1. GaN(0001) with 75 % F coverage relative to top-layer Ga, ligand transfer F* + AlCl(CH3)2 → CH3* + AlFCl(CH3), which hands CH3 to a top Ga atom (originally bonded to 3 N and 3 F), 1.40 nm² supercell: HSE06-D3(BJ)//r²SCAN+rVV10 (remark: r2SCAN+rVV10 missed its lab check on barriers; a barrierless path may exist; a bond has opened before the start, over an unknown barrier; the polar slab has an unscreened field) ETS − E_separated reactants -3.18 eV, activation energy of the reverse reaction, measured from the adsorbed products 1.47 eV
2. Zn_4 cluster on the clean RuO2(110) surface, most favorable adsorption geometry found, cluster unreacted with the surface: RPBE (remark: the same calculation in r2SCAN+rVV10 missed its lab check; the slab's magnetism may be an artefact) binding energy per atom relative to isolated adatoms (positive = bound) 0.34 eV, detachment energy of one atom to an isolated adatom 0.27 eV, E_form per atom (vs. bulk metal) -0.10 eV, binding energy per atom relative to free atoms (positive = bound) 0.84 eV, fragmentation energy into adsorbed clusters of 2 and 2 atoms -0.71 eV
3. initially bare W(110), after adsorbing 4.7 I per nm², removal of one surface atom as W(g), 0.85 nm² cell: rev-vdW-DF2//r²SCAN+rVV10 (remark: not checked against measurements; an upper bound) energy required for removal at the least strongly held site found, any ligands being taken from the surface 10.15 eV
4. Si-for-Ti substitution at the Σ = 5 (310)[001] symmetric tilt GB in rock-salt-structured TiN, solute on the Ti site 3.3 Å away from the interface plane, boundary area of 0.57 nm² per solute atom: DFT (r2SCAN) (remark: not checked against measurements) solute segregation energy, referenced to a substitutional site in bulk TiN (negative values favour segregation) 0.44 eV
5. amorphous phase of In-Ga-Zn-O with 2:1:2 cation stoichiometry, O atom (neighbours Zn at 1.95 Å (which has 4 O), Ga at 2.15 Å (5 O), In at 2.18 Å (6 O), In at 2.24 Å (6 O); 3.5 Å from the defect) at an O vacancy (charge 0; the missing O was bonded to 2 Ga and 1 Zn; nearest metals Ga at 1.3 Å, Zn at 1.9 Å, Ga at 2.7 Å, Zn at 2.8 Å and In at 3.4 Å): DFT (r2SCAN) (remark: such values missed their lab check; a learned potential made the glass; includes a lasting rearrangement of the glass) C_Q(¹⁷O) -2.07 MHz, electric field gradient asymmetry parameter 0.68
6. C [#227], Al_C-S_C, lowest-energy structure taken separately for each charge: hybrid DFT (HSE06) defect relaxation volume in charge state +1 at EF = E_VBM 16.5 Å³, relaxation volume (charge state +1, electron reservoir at the CBM) 17.3 Å³, formation energy shift per percent of tensile biaxial (001) strain, q = +1, at EF = EV -852 meV/%, strain derivative of the defect formation energy for uniaxial stress along [110] (tensile strain positive), charge state +1, EF at the VBM, minimum over defect orientations -493 meV/%, upper limit over orientations of the formation energy vs. tensile strain slope, uniaxial stress along [110], charge +1, Fermi energy at the valence band edge -350 meV/%
7. diamond cubic Si [#227], In_Si-Ni_i, total magnetization (μB): 0 for q = +1, 1 for q = 0: DD-r²SCAN + one-dimensional multiphonon theory with HSE06 coupling (remark: such values missed their lab check badly, and real capture can be far faster) direct non-radiative multiphonon capture cross-section for holes at room temperature, defect initially in charge state 0 1.1e-14 cm²
8. elementary step NH2NH* + * → NH2* + NH* on Pt(111): harmonic transition-state theory on r²SCAN+rVV10//rev-vdW-DF2 (remark: the same calculation in rev-vdW-DF2 missed its lab check on barriers) log10 of the forward rate constant in s⁻¹ at 200 °C 4.0, log10 of the forward rate constant in s⁻¹ at 300 °C 5.8, log10 of the forward rate constant in s⁻¹ at 400 °C 7.1, log10(k_rev/s⁻¹) at 300 °C, per site at unit coverages -2.7
9. unpassivated (0001) face of hexagonal La2O3, ordered monolayer of the phosphonic acid C10H6F17O3P (R-PO(OH)2 → RPO3H* + H*, R = 1H,1H,2H,2H-perfluorodecyl, H* on a surface anion), 2.49 molecules per square nanometre, with 1 in the computational cell: rev-vdW-DF2 (remark: this kind of calculation missed its lab check; protons moved, so the layer isn't quite the equation's product; includes a rearrangement of the surface) SAM thickness (uncoated surface's top atom to molecules' top atom, H atoms excluded) 12.1 Å
10. Ir(111)-(2×2) with 0.25 ML of O in fcc sites, Cl atom (bonded to In, and to Ir of the surface; one of 2 alike) of intact adsorbed InCl3, surface concentration Γ = 0.98 nm⁻²: RPBE ΔSCF on r²SCAN+rVV10 geometries (remark: its lab check passed, but had no case like this; partly dissociated, with a bond stretched by over 18%) Cl 2p3/2 binding energy (referenced to the Fermi level, calibrated to one measured line) 197.55 eV
11. reaction Rh(cod)(Cp)* + O* → Rh(cod)* + cyclo[CH(O)CHCHCHCH]* on Rh(100), cod: 1,5-cyclooctadiene: r²SCAN+rVV10//rev-vdW-DF2 (remark: this method puts whole depositions too far uphill) ΔEr (each adsorbed species calculated separately) -1.83 eV
12. polar orthorhombic HfO2 (space group 29) with cation-site Gd at 6.25% and compensating O vacancies on 1.56% of the O sublattice, epitaxial constraint: polar phase (001), biaxial strain +3%, orientation of lowest energy for this phase, 1 SQS, Hf30Gd2O63: HSE06 on r²SCAN+rVV10 geometries (remark: not checked against measurements) energy relative to the polar orthorhombic Pca2_1 film -22.9 meV per formula unit
13. monoclinic HfO2 [#14], Lu_Hf-Ta_Hf, charge -1, spin 1/2, about C1 symmetry, nucleus: Lu with 7 O at 2.15 to 2.35 Å, part of the defect, 3.3 Å from the atom with the most spin: PBEsol on HSE06 geometries spin density integrated over the atom's Voronoi cell 0.002 electrons
14. *Si3H8 decomposition to *SiH3SiH2 + *SiH3 over the Si-terminated (10-12) facet of NbSi2 already covered by 6.5 Br adatoms per nm², supercell area of 1.53 nm²: r²SCAN+rVV10//rev-vdW-DF2 (remark: the same calculation in rev-vdW-DF2 missed its lab check on clean surfaces' barriers; the surface itself rearranges; the layer rearranges into a higher form than its reference, and a lower one may exist; only an estimate, as no saddle converged) ETS − E(gas-phase reactant) 1.94 eV
15. reaction Hf(CH3O)(MeCp)2(NH3)* → Hf(CH3O)(MeCp)2* + NH3* on Hf/N-terminated HfN(100): r²SCAN+rVV10//rev-vdW-DF2 (remark: this method puts whole depositions too far uphill) ΔEr (each adsorbed species calculated separately) -0.78 eV
16. t-ZrO2 (112) slab in vacuum (P42/nmc, 8 cation layers), orientation given for a 3.6 × 3.6 × 5.2 Å bulk cell, each surface carrying 1 adsorbed H2O per 37 Å²: LDA on r²SCAN+rVV10 geometries (remark: the same calculation in r2SCAN+rVV10 missed its lab check; the bare film is only metastable; it may have no barrier to the lower form; only metastable) [E(slab + n H2O) − E(bare slab) − n E(H2O)]/n -2.468 eV
17. wurtzite AlN, Ge_Al-Li_Al, charge +1, spin 1, about C1 symmetry, nucleus: N with 3 Al at 1.89 to 1.90 Å and 1 Li at 2.30 Å, 3.45 Å from the atom with the most spin: r²SCAN on HSE06 geometries (remark: the ground state is unsure) ¹⁴N quadrupole coupling constant e²qQ/h 4.89 MHz, spin density integrated over the atom's Voronoi cell 0.671 electrons
18. amorphous phase of In-Ga-Zn-O with 4:1:1 cation stoichiometry, O atom (bonded to 2 In and 2 Ga; 2.86 Å from the defect) at an O vacancy with one H 4.1 Å away (charge -1; as H on metal; the missing O was bonded to 3 In and 1 Ga; the metals nearest to the vacant site are In at 1.6 Å, In at 1.7 Å, In at 2.5 Å, In at 3.3 Å and In at 3.4 Å): DFT (r2SCAN) (remark: not checked against measurements; a learned potential made the glass; it may ionize in a larger cell; metals trap two of the electrons, and in HSE06 such forms are almost never as stable as charge +1; without the cell's charged background, about 0.2 eV higher per unit of positive charge; with the core hole its sign may differ) initial-state ΔBE(O 1s) vs. the O mean in the defect-free film 0.23 eV, initial-state ΔBE(O 1s) vs. the same atom without the defect -0.11 eV
19. C at the N site near the GaN(0001) interface with Al2O3 on top, at a depth of 6.1 Å in GaN, measured from interface 2 between its N face (000-1) and Al2O3: TASK (remark: one site in one model; one charge is only metastable; the same calculation in HSE06 missed its lab check) thermodynamic charge-state transition energy (+1/0) from the valence band top of GaN -0.13 eV
20. aqueous Zr-O scission with the HF/H3O⁺ pair as the etchant (Zr(OH)3-OZr(OH)3 cluster for ZrO2), 1 M pre-complexed etchant, +3 explicit H2O, new metal-ligand bond forms first: LC-ωPBE-D3(BJ)/SMD//B3LYP-D4 (remark: this method missed its lab check; includes the metal's uptake of water; the metal may hold too few waters; forms with a further bridge, which can be much lower, were left out) free energy of intermediate 1 (bond not yet cleaved, new ligand other than water bound to the metal) at 25 °C with respect to the separated reactants -168.3 kJ/mol, TS2 free energy vs. free reactants (2 H transfers, 25 °C) -130.9 kJ/mol, relative free energy of the bond-intact second intermediate bearing a new non-aqua ligand on the metal (25 °C, sum of isolated reactants set to zero) -175.8 kJ/mol, G_rel of the 3rd TS (Zr-O bond-breaking step, T = 25 °C, zero at isolated reactants) -126.4 kJ/mol
21. amorphous-phase LaAlO3, reaction Al-O + NH3 → Al-NH2 + H-O of one molecule with one Al-O bond, reaction at Al in 4-fold O coordination, cleaving a representative 1.76 Å bond to O that is linked to 2 Al and 1 La at 120° and 134° to the cleaved bond: PBE0-D3(BJ) on r²SCAN+rVV10 geometries (remark: a learned potential made the glass) calculated Eg (Γ point, unreacted cell without the molecule) 5.87 eV, calculated Γ–Γ gap of the periodic cell at the reactant-complex geometry 5.80 eV
22. In2O3 with an amorphous structure, O atom (bonded to 4 In; 3.20 Å from the defect) at an O vacancy with one H 2.8 Å away (charge -1; as H on metal; the missing O was bonded to 4 In; the metals nearest to the vacant site are In at 1.8 Å, In at 2.1 Å, In at 2.1 Å, In at 2.6 Å and In at 3.7 Å): DFT (r2SCAN) (remark: such values missed their lab check; a learned potential made the glass; it may ionize in a larger cell; metals trap two of the electrons, and in HSE06 such forms are almost never as stable as charge +1) C_Q(¹⁷O) -2.04 MHz, electric field gradient asymmetry parameter 0.73
23. step Si3H8* + Br* → SiH3SiH2SiH2* + HBr* on the C54 TiSi2(131) surface terminated by Si/Ti (setting a < b < c): harmonic transition-state theory on RPBE//rev-vdW-DF2 (remark: a bond is so stretched that an adsorbate may be little more than its pieces; the saddle has no imaginary mode on a rigid slab; close to its periodic image, so may depend on the cell's size) log10(k_rev/s⁻¹) at 300 °C, per site at unit coverages 1.5
24. bare (110) surface of GaAs, etch step *GaF + HF(g) → *GaF-F + H (on 1 As) (HF splitting its H-F bond; once the site has reacted with 1 HF), cell area 1.35 nm²: RPBE//r²SCAN+rVV10 (remark: not checked against measurements; other bonds change too; the product isn't quite the equation's) relative energy of the product (separated reactants = 0) -0.28 eV